Calculated properties

When SrZnOsO4 in #107 is calculated with r²SCAN, the volume is 12.9 Å³ per atom.
We ran r²SCAN on Hf2NbMoN4 in #156 (-1.6% (0001) biaxial strain) and found that its density of states within about 0.2 eV of the Fermi level is 0.428 states/eV per atom.
We ran GGA-PBE on SrMn4Cu5Zn2 in #127 and found that its largest spin moment on one atom is 3.410 μB.
When 1T-SnSe2 in P-3m1 (-1% biaxial strain in the (0001) plane) is calculated with MACE-MPA-0+D3(BJ) (machine-learned potential) (remark: without LO-TO splitting), the highest zone-center phonon is 217 cm⁻¹.